First-principles data

## Li3U2ZrS6 in C2/m
r²SCAN results
nearest-neighbour Li–S distance: 2.60 Å
nearest-neighbour Zr–S distance: 2.64 Å
nearest-neighbour U–S distance: 2.77 Å